According to PBEsol, Mn6Ga5Al (Cmmm) has a magnetic moment of 1.2 μ_B/atom.

At the LDA level, the (10-10) facet of hexagonal Mn₅Ir (P-62m) (t_film = 3.8 Å) (remark: doubtful) shows a magnetic moment of 1.0 μ_B/atom.

At the HISS level, the (100) facet of tetragonal CoPtNi₂ (I-4m2) (t_film = 5.4 Å) (remark: doubtful: the cells may be in different spin or electronic states, so their differences needn't come from the stated change) shows a magnetic moment of 1.1 μ_B/atom.

According to r2SCAN, MgNiN (P4/mmm) (remark: doubtful) has a magnetic moment of 0.3 μ_B/atom.

According to PBEsol, trigonal AgMnSe₂ (P-3m1) has a magnetic moment of 1.0 μ_B/atom.

At the r2SCAN level, a (110) film of MnFeAl2 (about 8 Å thick, with In for the outermost Al) shows a magnetic moment of 1.3 μ_B/atom.

At the PBEsol level, the (100) surface of Co2AgCu (I4/mmm) (7.1 Å film) shows a magnetic moment of 0.9 μ_B/atom.

At the r2SCAN level, the (001) facet of orthorhombic Ti₅Co₆Zn (Immm) (t_film = 18.6 Å) (remark: doubtful) shows a magnetic moment of 0.3 μ_B/atom.

According to HSE06, NiPd2Fe (P4/mmm) has a magnetic moment of 1.3 μ_B/atom.

According to LDA, the (110) facet of tetragonal FeZn₂ (I4/mmm) (t_film = 3.6 Å) has a magnetic moment of 0.8 μ_B/atom.

At the r2SCAN level, the (010) facet of orthorhombic Ag₂NiGaF₈ (Cmmm) (t_film = 3.7 Å) (remark: doubtful: the smearing may have much effect on the result) shows a magnetic moment of 0.1 μ_B/atom.

According to LDA, the (110) facet of tetragonal ZrTi₄Co (P4/mmm) (t_film = 8.3 Å) has a magnetic moment of 0.0 μ_B/atom.